wurtzite AlN (P63mc), Ca on Al's site next to Mg on Al's site, charge 0, spin 1, about Cs symmetry, nucleus: Al with 4 N at 1.86 to 1.94 Å, 1.94 Å from the atom with the most spin by PBEsol on HSE06 geometries (remark: the ground state is unsure; the isotropic part lacks core polarization) → isotropic ²⁷Al hyperfine coupling a -7.31 MHz, axial ²⁷Al hyperfine coupling b (A∥ = a + 2b) 0.35 MHz
corundum (Al₂O₃), carbon atom occupying an oxygen lattice site neighboring a gallium atom occupying an aluminum lattice site, charge 0, spin 1, about C1 symmetry, nucleus: Al with 5 O at 1.82 to 2.05 Å and 1 C at 2.13 Å, 2.13 Å from the atom with the most spin by DD-PBE0 on HSE06 geometries (remark: the isotropic part lacks core polarization) → isotropic ²⁷Al hyperfine coupling a 32.1 MHz, axial ²⁷Al hyperfine coupling b (A∥ = a + 2b) 6.46 MHz